Computed values

| compound | symmetry | case | functional | remark | result |
|---|---|---|---|---|---|
| Ca2ZnMoO6 | R3 | - | r2SCAN meta-GGA | - | √⟨u²⟩ per Cartesian component for Ca at 0 K 0.051 Å; √⟨u²⟩ per Cartesian component for Zn at 0 K 0.042 Å; √⟨u²⟩ per Cartesian component for Mo at 0 K 0.033 Å; √⟨u²⟩ per Cartesian component for O at 0 K 0.059 Å |
| monoclinic NaAl(PO4)F | C2/c | - | r2SCAN meta-GGA | - | static dielectric constant ε_0 7.1 |
| orthorhombic Sb2Se3 | - | - | r2SCAN+SOC | The undoped crystal's own electrons and holes change the coefficient by 10 μV/K or more up to 10¹⁸ per cm³ at 900 K, and the second set's often at heavier doping and lower temperature too. Those values hang on the gap, and on giving electrons and holes the same relaxation time. r2SCAN usually makes a gap too narrow. HSE06 gives these bands a gap of 1.31 eV | σ_aa/τ at zero doping and T = 600 K 9.4e-05 ×10¹⁸ per Ω m s; σ_aa/τ at zero doping and T = 900 K 0.0048 ×10¹⁸ per Ω m s; σ_bb/τ at zero doping and T = 600 K 0.0011 ×10¹⁸ per Ω m s; σ_bb/τ at zero doping and T = 900 K 0.052 ×10¹⁸ per Ω m s; ratio of c-axis electrical conductivity to relaxation time at 600 K without doping 0.00046 ×10¹⁸ per Ω m s; ratio of c-axis electrical conductivity to relaxation time at 900 K without doping 0.020 ×10¹⁸ per Ω m s |
| monoclinic BaMo2(P2O7)2 | C2/c | T = 600 K | r2SCAN+U | - | lattice thermal conductivity κ_L 1.1 W/(m K); isotope-pure lattice thermal conductivity (LTC) 1.1 W/(m K); κ_lat (grain size 100 nm) 1.0 W/(m K); lattice contribution to the thermal diffusivity 0.40 mm²/s; volumetric specific heat at constant volume 2.68 MJ/(m³ K); heat-capacity-weighted anharmonic linewidth-to-frequency ratio in percent 5.7 |
| K3Cr11S18 | C2/m | at 600 K | r2SCAN meta-GGA | - | third-order anharmonic force in classically sampled thermal configurations as a percent of the harmonic force 23; % of heat-carrying phonon scattering from 4ph processes 22; percentage of lattice thermal conductivity from wave-like tunnelling 17 |
| tetragonal AgHg2GaS4 | I-42m | hole transport | r2SCAN+SOC | The undoped crystal's own electrons and holes change the coefficient by 10 μV/K or more up to 10¹⁸ per cm³ at 600 K and up to 10¹⁹ at 900 K, and the second set's often at heavier doping and lower temperature too. Those values, of which some even have their sign reversed, hang on the gap, and on giving electrons and holes the same relaxation time. r2SCAN usually makes a gap too narrow. HSE06 gives these bands a gap of 1.20 eV | maximum power factor divided by relaxation time at room temperature 15 ×10¹⁰ W/(m K² s); maximum power factor divided by relaxation time at 600 K 39 ×10¹⁰ W/(m K² s); maximum power factor divided by relaxation time at 900 K 54 ×10¹⁰ W/(m K² s) |
| Na3AlP2 | Ibam | at 300 K | r2SCAN meta-GGA | - | κ_ph ∥ a 1.3 W/(m K); κ_lat (b axis) 1.4 W/(m K); κ_L,c 1.9 W/(m K) |
| Mg2OsH6 | Fm-3m | electrons | r2SCAN+SOC | - | Seebeck coefficient at room temperature and a carrier concentration of 1e+18 cm⁻³ -613 uV/K; Seebeck coefficient at room temperature and a carrier concentration of 1e+19 cm⁻³ -415 uV/K; Seebeck coefficient at room temperature and a carrier concentration of 1e+20 cm⁻³ -219 uV/K; Seebeck coefficient at room temperature and a carrier concentration of 1e+21 cm⁻³ -61 uV/K |